First-principles data

Formula; Case; Functional; Remark; Smallest-magnitude principal component of the indium-115 hyperfine interaction [MHz]; Principal ¹¹⁵In hyperfine coupling constant of intermediate magnitude [MHz]; ¹¹⁵In HFC tensor principal value of greatest magnitude [MHz]
c-indium(III) oxide; Rh-on-In substitution, charge +2, spin 1, on the In site with 6 O at a mean 2.18 Å, about Ci symmetry, nucleus: In with 6 O at 2.10 to 2.39 Å, 3.37 Å from the atom with the most spin, mean of 2 alike; DFT-HSE06; the isotropic part lacks core polarization; 2.77; -6.10; -7.68